According to SevenNet-l3i5 (machine-learned potential), TlAlSiO4 [P63, No. 173] has an enthalpy of formation of -2.51 eV/atom.

At the PBE level, TaWCo6 [P4/mmm, No. 123] shows an enthalpy of formation of -0.11 eV/atom.

According to PET-MAD-S 1.6 (machine-learned potential), MgCd2PAs [P3m1, No. 156] has an enthalpy of formation of -0.32 eV/atom.

According to PET-OMAD-S (machine-learned potential), a 2D sheet of ZrSn2S6 has an enthalpy of formation of -0.78 eV/atom.

In experiments on SrTiO3 (Pm-3m), the formation enthalpy is -1672.4 kJ/mol (298 K). At the PBE level, SrTiO3 [P4mm, No. 99] (remark: doubtful: it includes the strain energy of another functional's geometry) shows an enthalpy of formation of -3.11 eV/atom.

At the SevenNet-l3i5 (machine-learned potential) level, KLaIrO4 [I4mm, No. 107] shows an enthalpy of formation of -1.84 eV/atom.

According to PBE, RuIr [P-6m2, No. 187] has an enthalpy of formation of -0.03 eV/atom.

According to PBEsol, Hf2ZrNb2N5 [R3m, No. 160] has an enthalpy of formation of -1.69 eV/atom.

In experiments on BaTiO3 (P4mm), the formation enthalpy is -1659.8 kJ/mol (298 K). According to LDA, cubic BaTiO3 [Pm-3m, No. 221] has an enthalpy of formation of -3.53 eV/atom.

According to PBEsol, ScBiO3 [R3c, No. 161] has an enthalpy of formation of -2.43 eV/atom.

At the r2SCAN level, ordered In0.5Al0.5N [R3m, No. 160] (remark: doubtful: it includes the strain energy of another functional's geometry) shows an enthalpy of formation of -0.72 eV/atom.

According to r2SCAN, CoAl2B6 [R-3m, No. 166] (remark: not the ground state; doubtful: it includes the strain energy of another functional's geometry) has an enthalpy of formation of -0.04 eV/atom.

At the LDA level, AgCuCoSn [F-43m] shows an enthalpy of formation of 0.16 eV/atom.

According to SevenNet-l3i5 (machine-learned potential), Sc3B5N8 [P3m1] (remark: doubtful: it includes the strain energy of another functional's geometry) has an enthalpy of formation of -0.47 eV/atom.

At the RPBE level, IrCuAl [F-43m, No. 216] shows an enthalpy of formation of 0.04 eV/atom.

According to PW91, Ni2SeO [P4/mmm, No. 123] (remark: doubtful) has an enthalpy of formation of 0.02 eV/atom.

According to PBE, ordered Ga0.75Al0.25As0.5Sb0.5 [P3m1, No. 156] has an enthalpy of formation of -0.23 eV/atom.

According to PET-MAD-S 1.6 (machine-learned potential), ordered Y3In0.5Al0.5N4 [C2/m, No. 12] has an enthalpy of formation of -1.60 eV/atom.

At the SevenNet-l3i5 (machine-learned potential) level, CaGa2Al2 [C2/m, No. 12] shows an enthalpy of formation of -0.31 eV/atom.

At the r2SCAN level, ordered In0.5Al1.5O3 [Cm, No. 8] shows an enthalpy of formation of -2.92 eV/atom.

At the PET-OMat-S (machine-learned potential) level, PdGe [Pmma] (remark: doubtful: it relaxed to a cell whose proportions differ from the given one's by over 8%) shows an enthalpy of formation of -0.17 eV/atom.

According to PBE, Ta2Co [I4/mcm] has an enthalpy of formation of -0.25 eV/atom.

At the r2SCAN+rVV10 level, ReNbTe4 [P3m1, No. 156] (remark: doubtful: it includes the strain energy of another functional's geometry) shows an enthalpy of formation of -0.12 eV/atom.

According to PBEsol, Fe3RuPtNi [P4mm, No. 99] (remark: not the ground state) has an enthalpy of formation of 0.09 eV/atom.